First-principles data

When gaseous Al(SiCl3)Cl2⁻ (doublet, anion of: dichloro(trichlorosilyl)aluminium) is calculated with ωB97X-D3(BJ), the Al–Si separation is 2.465 Å, the r(Al-Cl) (center to ligand) is 2.178 Å, the ∠Cl–Al–Cl is 110 deg and the Cl–Al–Si angle is 105 deg.
When the gas-phase silylation Al(CH3CH(CH3)O)(CH3)2 + Si2H6 → Al(SiH3)(CH3)2 + SiH3OCH(CH3)2 is calculated with ωB97X-D3(BJ), the newly formed Al–Si bond distance in product 1 is 2.45 Å, the Mayer bond order between the newly bonded Al and Si atoms in the first product is 0.90, the Hirshfeld charge of Al in the first product is 0.51 e, the length of the newly formed Si–O bond in the second product is 1.64 Å, the MBO(Si–O) for the new bond in the second product is 1.13 and the Si Hirshfeld charge (product 2) is 0.37 e.
We ran ωB97X-D3(BJ) on gaseous Al(SiH3)⁻ (doublet, anion of: (silyl)aluminium) and found that its Al–Si separation is 2.542 Å.
When AlF3 + SiH4 → Al(SiH3)F2 + HF (silylation, gas phase) is calculated with ωB97X-D3(BJ), the newly formed Al–Si bond distance in product 1 is 2.42 Å, the Mayer bond order between the newly bonded Al and Si atoms in the first product is 0.97, the Hirshfeld charge of Al in the first product is 0.62 e, the length of the newly formed H–F bond in the second product is 0.93 Å and the MBO(H–F) for the new bond in the second product is 0.97.
We ran ωB97X-D3(BJ) on AlH(CH3)2 + SiHCl3 → Al(SiCl3)(CH3)2 + H2 (silylation, gas phase) and found that its newly formed Al–Si bond distance in product 1 is 2.44 Å, its Mayer bond order between the newly bonded Al and Si atoms in the first product is 0.79, its Hirshfeld charge of Al in the first product is 0.52 e, its bond length d_H-H (new bond in product 2) is 0.76 Å and its Mayer bond order of the newly formed hydrogen–hydrogen bond in the second product is 1.00.
We ran ωB97X-D3(BJ) on AlH(CH3)2 + Si2Cl6 → AlH(SiCl3)(CH3) + SiCl3CH3 (silylation, gas phase) and found that its newly formed Al–Si bond distance in product 1 is 2.44 Å, its Mayer bond order between the newly bonded Al and Si atoms in the first product is 0.82, its Hirshfeld charge of Al in the first product is 0.49 e, its length of the newly formed Si–C bond in the second product is 1.84 Å, its MBO(Si–C) for the new bond in the second product is 1.18 and its Si Hirshfeld charge (product 2) is 0.36 e.